At the DFT-r2SCAN level, Ta15C13 in Immm shows a shear modulus of 195 GPa and a Young's modulus of 486 GPa.
At the DFT-r2SCAN level, Ca3 Lu4 O9 in C2/m shows a shear modulus of 65 GPa and a Young's modulus of 169 GPa.
At the DFT-r2SCAN level, As1 Fe2 Se3 in P21/c shows a shear modulus of 97 GPa and a Young's modulus of 230 GPa.
According to DFT-r2SCAN, B1 Ge3 Ir4 in Pm has a shear modulus of 92 GPa and a Young's modulus of 238 GPa.
According to DFT-r2SCAN, Sc3Co11B4 in P6/mmm has a shear modulus of 92 GPa and a Young's modulus of 239 GPa.
At the r2SCAN+U level, Ca1 Co2 La2 O12 Si3 in I41/acd shows a shear modulus of 69 GPa and a Young's modulus of 181 GPa.
At the DFT-r2SCAN level, Cl3 La1 in Cmcm shows a shear modulus of 14 GPa and a Young's modulus of 36 GPa.
At the DFT-r2SCAN level, Bi1 K1 O3 in R-3c shows a shear modulus of 26 GPa and a Young's modulus of 69 GPa.